{"compound": "W2MoAl", "space_group": "P42/mmc, #131", "method": "SCAN", "calculated band gap [eV]": 0.00}